First-principles data

crystal & symmetry & method & result \\
\hline
Co$_4$NiCu & Cm, No. 8 & GGA-PBEsol & net magnetic moment 1.20 μB/atom \\
PdNi & P$\bar{3}$m1, No. 164 & MACE-MPA-0 (machine-learned potential) & bulk modulus 165 GPa \\